{"compound": "Ni₁₃Pd₃", "space_group": "P6̄m2", "system": "under 2.5 GPa", "method": "hybrid DFT (HSE06)", "net magnetic moment [μB per atom]": 0.80}
{"compound": "Mn2GeI6", "space_group": "C2/m", "method": "optB88-vdW+U", "net magnetic moment [μB per atom]": 1.11}
{"compound": "Ni₉Rh₂Cr", "space_group": "P4/mmm", "method": "OFR2", "net magnetic moment [μB per atom]": 0.67}
{"compound": "CrPt2In", "space_group": "P4/mmm", "method": "r2SCAN+SOC", "net magnetic moment [μB per atom]": 0.00}
{"compound": "Ni₂Pt₅", "space_group": "I4/mmm", "method": "hybrid DFT (HSE06)", "remark": "doubtful: the run may have ended in a false, metastable or unconverged electronic or spin state", "net magnetic moment [μB per atom]": 0.57}
{"compound": "DyIBr", "space_group": "P2₁/m", "method": "TM", "net magnetic moment [μB per atom]": 1.42}
{"compound": "Pd₅Mn₃", "space_group": "P4/mmm", "system": "ferromagnetic order", "method": "BEEF-vdW", "net magnetic moment [μB per atom]": 1.71}
{"compound": "Co3Ni", "space_group": "I4/mmm", "method": "DFT (r2SCAN)", "net magnetic moment [μB per atom]": 1.54}
{"compound": "Nb₂NiLaO₇Cl", "space_group": "P4/mmm", "method": "PBEsol+SOC", "net magnetic moment [μB per atom]": 0.11}
{"compound": "IrMn₃", "space_group": "Pm3̄m", "method": "DFT (r2SCAN)", "net magnetic moment [μB per atom]": 3.15}
{"compound": "In2Ga2ZnCuO8", "space_group": "Pm", "system": "+2% uniaxial strain along [010]", "method": "MS0", "net magnetic moment [μB per atom]": 0.07}
{"compound": "VHf₃Se₈", "space_group": "R3̄m", "method": "DFT-LDA", "remark": "doubtful", "net magnetic moment [μB per atom]": 0.09}
{"compound": "B2 FeCo", "system": "uniaxially strained by +1.6% along [001]", "method": "DFT (PBEsol)", "net magnetic moment [μB per atom]": 2.24, "measured": "unstrained FeCo (Pm-3m): saturation moment per atom 2.4 μB (nearly complete atomic order)"}
{"compound": "Fe₃NiO₆", "space_group": "Cmmm", "method": "r2SCAN+rVV10", "remark": "not the ground state", "net magnetic moment [μB per atom]": 0.80}
{"compound": "Cu4P2O9", "space_group": "Pnma", "method": "hybrid DFT (HSE06)", "net magnetic moment [μB per atom]": 0.13}
{"compound": "Sr2CuWO6", "space_group": "C2/m", "method": "mBEEF", "net magnetic moment [μB per atom]": 0.10}